Compound  Space group  Theory  Remark  Excess enthalpy over a mechanical mixture of R-3m Bi2AsSe and R-3m Sb2AsSe [meV atom⁻¹]
Bi2Sb4As3Se3  P-1, #2  HSE12  doubtful: the cell and its end members may not have kept one structure  -2.815